Simulation summary

rev-vdW-DF2 gives NaAg3ZrS4 (P-43m, No. 215) a volume of 25.2 Å³ per atom. PBEsol gives NaCoO2 (P4/nmm, No. 129) (remark: not the ground state) a formation energy of -1.07 eV per atom. TM gives InPdAu6 (I4/mmm, No. 139) a density of states within about 0.2 eV of the Fermi level of 0.311 states/eV per atom. vdW-DF3-opt2 gives K2NaN9 (C2/m, No. 12) a hole mass (harmonic mean over directions) of 2.366 m_e.